DFT results

At the MVS level, AuGeAs<sub>2</sub> (C2/m) ((010) in-plane biaxial strain of +1.5%) shows a calculated band gap E<sub>g</sub> of 0.00 eV.